Simulation summary

* Cu2SiSe4 (I-42m): DFT (PBEsol) D(E) averaged from about 0.4 eV below to about 0.4 eV above EF 0.636 states/eV per atom
* 1T-VS2 (P-3m1), point defect Al(V), with 25% aluminum: DFT-LDA D(E) averaged from about 0.4 eV below to about 0.4 eV above EF 0.649 states/eV per atom, spin polarization P close to the Fermi level 31.44 %, net spin magnetic moment per cell 1.346 μ_B, largest on-site spin moment 0.581 μ_B
* Au3Ag3Al2 (P-62m), point defect Hg(Au), 1 of 9 replaced: r2SCAN meta-GGA D(E) averaged from about 0.4 eV below to about 0.4 eV above EF 0.219 states/eV per atom
* CoAsS (Pmn2_1), point defect Se(S), 1 of 8 replaced: r2SCAN+rVV10 D(E) averaged from about 0.4 eV below to about 0.4 eV above EF 0.092 states/eV per atom
* Hf5Ge3 (P6_3/mcm), vanadium at the Ge position, 1 of 12 replaced: DFT (PBEsol) D(E) averaged from about 0.4 eV below to about 0.4 eV above EF 0.583 states/eV per atom
* Cr3C2 (Cmcm): AM05 D(E) averaged from about 0.4 eV below to about 0.4 eV above EF 0.783 states/eV per atom
* Mg2YSi2 (P2/m), point defect Sn(Si), 1 of 12 replaced: DFT (PBEsol) D(E) averaged from about 0.4 eV below to about 0.4 eV above EF 0.350 states/eV per atom
* HfTiIr4Zn2 (I-4m2): DFT-LDA D(E) averaged from about 0.4 eV below to about 0.4 eV above EF 0.413 states/eV per atom
* Ti3Nb2Ru6Al (Pmm2), neutral point defect Al(Nb) (site 2 of 2), 24-atom supercell: DFT (PBEsol) D(E) averaged from about 0.4 eV below to about 0.4 eV above EF 0.281 states/eV per atom
* La5B2N4O2 (P-1): HSE06 hybrid DFT D(E) averaged from about 0.4 eV below to about 0.4 eV above EF 0.197 states/eV per atom
* ScZnSn (Pnma): HSE06 hybrid DFT D(E) averaged from about 0.4 eV below to about 0.4 eV above EF 0.419 states/eV per atom
* Ir3InAl2 (P4/mmm), neutral point defect Ir(Al), 24-atom supercell: DFT-LDA D(E) averaged from about 0.4 eV below to about 0.4 eV above EF 0.393 states/eV per atom
* Ti5Si3O (P6_3/mcm), point defect Zr(Ti) (8-fold site), with 3.33% zirconium: HSE06 hybrid DFT D(E) averaged from about 0.4 eV below to about 0.4 eV above EF 0.367 states/eV per atom
* Mn2Au3 (Fmmm): r2SCAN meta-GGA D(E) averaged from about 0.4 eV below to about 0.4 eV above EF 0.372 states/eV per atom, largest on-site spin moment 4.113 μ_B
* MgZr4Cu (P4/mmm), neutral point defect Zr(Cu), 24-atom supercell: HSEsol D(E) averaged from about 0.4 eV below to about 0.4 eV above EF 0.761 states/eV per atom
* Rh2Ga5 (P-1), neutral point defect Rh(Ga) (12-fold site), 28-atom supercell: r2SCAN meta-GGA D(E) averaged from about 0.4 eV below to about 0.4 eV above EF 0.257 states/eV per atom
* Pt2AgGa2 (P4/mbm), neutral Pt vacancy, 30-atom cell: mBEEF D(E) averaged from about 0.4 eV below to about 0.4 eV above EF 0.247 states/eV per atom
* V3Al (Fm-3m), neutral V vacancy (next to 8 V), 32-atom cell: SCAN+rVV10 (remark: doubtful: the average over energy may be far from the value at the Fermi level itself, and can even change the other way) D(E) averaged from about 0.4 eV below to about 0.4 eV above EF 0.960 states/eV per atom
* ZrTi6Ge4 (R-3m): WC D(E) averaged from about 0.4 eV below to about 0.4 eV above EF 0.976 states/eV per atom
* Ti2Si (P-62m): r2SCAN meta-GGA D(E) averaged from about 0.4 eV below to about 0.4 eV above EF 0.626 states/eV per atom
* TiMoC (R3m): HSE06 hybrid DFT D(E) averaged from about 0.4 eV below to about 0.4 eV above EF 0.503 states/eV per atom
* WRu3Ge4 (R3), neutral point defect V(Ru), 32-atom supercell: HSE06 hybrid DFT D(E) averaged from about 0.4 eV below to about 0.4 eV above EF 0.408 states/eV per atom
* GeSi7 (C2/m): DFT (PBEsol) D(E) averaged from about 0.4 eV below to about 0.4 eV above EF 0.459 states/eV per atom
* Zr8Ge2C3N3 (P-3m1), neutral point defect C(N) (site 1 of 2), 48-atom supercell: r2SCAN+SOC D(E) averaged from about 0.4 eV below to about 0.4 eV above EF 0.280 states/eV per atom